Simulation summary

NiAl₃ (nickel trialuminide) in R3̄m, (112̄0) surface plane, d_slab = 4.3 Å
functional: PBE
nearest-neighbor distance averaged over all atoms: 2.520 Å
distance between the top and bottom atomic planes of the slab: 2.910 Å
minimum nearest-neighbour distance: 2.391 Å

rock salt columbium carbide (001) surface, d_slab = 4.4 Å
functional: PBEsol
nearest-neighbor distance averaged over all atoms: 2.129 Å
distance between the top and bottom atomic planes of the slab: 2.243 Å
minimum nearest-neighbour distance: 2.129 Å

wurtzite BeO in P63mc, (11-20) surface, 5.4 Å film
functional: PBEsol
nearest-neighbor distance averaged over all atoms: 1.560 Å
distance between the top and bottom atomic planes of the slab: 3.989 Å
minimum nearest-neighbour distance: 1.524 Å

AgAl3 in C2/m, (010) surface, 4.4 Å film
functional: PBE
nearest-neighbor distance averaged over all atoms: 2.772 Å
distance between the top and bottom atomic planes of the slab: 2.963 Å
minimum nearest-neighbour distance: 2.752 Å

MgZnO₂ (010) surface in Cm, d_slab = 5.0 Å
functional: PBE
nearest-neighbor distance averaged over all atoms: 1.919 Å
distance between the top and bottom atomic planes of the slab: 3.312 Å
minimum nearest-neighbour distance: 1.877 Å

B1 strontium monotelluride (001) surface, d_slab = 13.4 Å
functional: r2SCAN
nearest-neighbor distance averaged over all atoms: 3.318 Å
distance between the top and bottom atomic planes of the slab: 10.19 Å
minimum nearest-neighbour distance: 3.282 Å

TaPbS2 in P63/mmc, (11-20) surface, 5.1 Å film
functional: PBE
nearest-neighbor distance averaged over all atoms: 2.536 Å
distance between the top and bottom atomic planes of the slab: 3.595 Å
minimum nearest-neighbour distance: 2.361 Å

NbSi₂C₃ (112̄0) surface in P3m1, d_slab = 7.9 Å
functional: PBEsol
nearest-neighbor distance averaged over all atoms: 1.872 Å
distance between the top and bottom atomic planes of the slab: 6.505 Å
minimum nearest-neighbour distance: 1.787 Å

W₄Re (100) surface in C2/m, d_slab = 6.5 Å
functional: PBE
nearest-neighbor distance averaged over all atoms: 2.617 Å
distance between the top and bottom atomic planes of the slab: 4.878 Å
minimum nearest-neighbour distance: 2.567 Å

Ti (titanium), slab model of the (101̄0) surface, ca. 14 Å thick, outermost titanium exchanged for molybdenum
functional: PBE
nearest-neighbor distance averaged over all atoms: 2.589 Å
out-of-plane distance between the outermost atoms: 12.64 Å
minimum distance d_min from a substitution site to any atom in the rest of the slab: 2.461 Å

Sn₂SSe (112̄0) surface in R3̄m, d_slab = 8.3 Å
functional: PBEsol
nearest-neighbor distance averaged over all atoms: 2.668 Å
distance between the top and bottom atomic planes of the slab: 6.346 Å
minimum nearest-neighbour distance: 2.632 Å

YScInN₃, slab model of the (010) surface, roughly 7 angstroms thick, using the ordered phase's crystallographic axes, outermost yttrium atoms replaced by gallium
functional: PBE
nearest-neighbor distance averaged over all atoms: 2.207 Å
out-of-plane distance between the outermost atoms: 4.660 Å
minimum distance d_min from a substitution site to any atom in the rest of the slab: 2.100 Å

GaAl₂P₃ (112̄0) surface in P3m1, d_slab = 7.7 Å
functional: LDA
nearest-neighbor distance averaged over all atoms: 2.315 Å
distance between the top and bottom atomic planes of the slab: 6.171 Å
minimum nearest-neighbour distance: 2.299 Å

BiSbS3, sheet
functional: PBE
nearest-neighbor distance averaged over all atoms: 2.581 Å
out-of-plane distance between the outermost atoms: 5.300 Å
unit-cell parameter a: 3.953 Å
cell length b: 10.72 Å
mean Sb–neighbor distance (3 nearest neighbors): 2.602 Å
mean Bi–neighbor distance (3 nearest neighbors): 2.675 Å

CsKSiF₆ (110) surface in F4̄3m, d_slab = 9.1 Å
functional: PBEsol
nearest-neighbor distance averaged over all atoms: 1.964 Å
distance between the top and bottom atomic planes of the slab: 8.195 Å
minimum nearest-neighbour distance: 1.688 Å

WMoSi₄ (100) surface in C2/m, d_slab = 7.8 Å
functional: PBEsol
nearest-neighbor distance averaged over all atoms: 2.533 Å
distance between the top and bottom atomic planes of the slab: 6.308 Å
minimum nearest-neighbour distance: 2.522 Å

TiP-type HfAs in P63/mmc, (11-20) surface, 7.5 Å film
functional: PBEsol
nearest-neighbor distance averaged over all atoms: 2.597 Å
distance between the top and bottom atomic planes of the slab: 6.271 Å
minimum nearest-neighbour distance: 2.544 Å

ZnTe in F-43m, (110) surface, 8.7 Å film
functional: PBE
nearest-neighbor distance averaged over all atoms: 2.621 Å
distance between the top and bottom atomic planes of the slab: 6.968 Å
minimum nearest-neighbour distance: 2.613 Å

Ru₂PSb (010) surface in Pmn2₁, d_slab = 12.9 Å
functional: PBE
nearest-neighbor distance averaged over all atoms: 2.422 Å
distance between the top and bottom atomic planes of the slab: 12.23 Å
minimum nearest-neighbour distance: 2.306 Å

In₆SbAs₂P₃ (101̄0) surface in P31m, d_slab = 19.5 Å
functional: r2SCAN
nearest-neighbor distance averaged over all atoms: 2.584 Å
distance between the top and bottom atomic planes of the slab: 17.87 Å
minimum nearest-neighbour distance: 2.491 Å

Ga₂AlP₂Sb (112̄0) surface in P3m1, d_slab = 4.0 Å
functional: PBEsol
nearest-neighbor distance averaged over all atoms: 2.347 Å
distance between the top and bottom atomic planes of the slab: 3.052 Å
minimum nearest-neighbour distance: 2.285 Å

TiGeSi in Fdd2, (110) surface, 10.6 Å film
functional: PBEsol
nearest-neighbor distance averaged over all atoms: 2.552 Å
distance between the top and bottom atomic planes of the slab: 8.612 Å
minimum nearest-neighbour distance: 2.524 Å

Sr2TiSnO6 in I4/m, (100) surface, 5.7 Å film
functional: PBE
nearest-neighbor distance averaged over all atoms: 2.025 Å
distance between the top and bottom atomic planes of the slab: 4.825 Å
minimum nearest-neighbour distance: 1.766 Å

InGaO₃ (0001) surface in R3̄, d_slab = 14.1 Å
functional: PBEsol
nearest-neighbor distance averaged over all atoms: 1.988 Å
distance between the top and bottom atomic planes of the slab: 12.04 Å
minimum nearest-neighbour distance: 1.919 Å

bcc Fe in Im-3m, (111) surface, 4.9 Å film
functional: PBE
nearest-neighbor distance averaged over all atoms: 2.409 Å
distance between the top and bottom atomic planes of the slab: 3.871 Å
minimum nearest-neighbour distance: 2.376 Å

InScN2 in Cm, (010) surface, 5.3 Å film
functional: PBEsol
nearest-neighbor distance averaged over all atoms: 2.047 Å
distance between the top and bottom atomic planes of the slab: 3.539 Å
minimum nearest-neighbour distance: 1.962 Å

PdSeS in P21/c, (010) surface, 8.5 Å film
functional: PBEsol
nearest-neighbor distance averaged over all atoms: 2.262 Å
distance between the top and bottom atomic planes of the slab: 7.721 Å
minimum nearest-neighbour distance: 2.066 Å

Mo₃TlTe₃ (0001) surface in P6₃/m, d_slab = 4.6 Å
functional: PBE
nearest-neighbor distance averaged over all atoms: 2.780 Å
distance between the top and bottom atomic planes of the slab: 2.486 Å
minimum nearest-neighbour distance: 2.590 Å

TaP (tantalum monophosphide) in I4₁md, (110) surface plane, d_slab = 3.5 Å
functional: PBEsol
nearest-neighbor distance averaged over all atoms: 2.450 Å
distance between the top and bottom atomic planes of the slab: 2.804 Å
minimum nearest-neighbour distance: 2.430 Å

fcc aluminium (110) surface, d_slab = 8.5 Å
functional: PBEsol
nearest-neighbor distance averaged over all atoms: 2.797 Å
distance between the top and bottom atomic planes of the slab: 6.989 Å
minimum nearest-neighbour distance: 2.790 Å

MoSeTe in P6₃mc, freestanding sheet, 1-layer
functional: rVV10
nearest-neighbor distance averaged over all atoms: 2.640 Å
out-of-plane distance between the outermost atoms: 3.516 Å
unit-cell parameter a: 3.472 Å

RuCoAl (001) surface in Cmcm, d_slab = 8.5 Å
functional: PBEsol
nearest-neighbor distance averaged over all atoms: 2.418 Å
distance between the top and bottom atomic planes of the slab: 6.834 Å
minimum nearest-neighbour distance: 2.319 Å